DFT results

In₂AlN₃ (P-3m1)
functional: LAK
theoretical minimum vertical band gap: 1.746 eV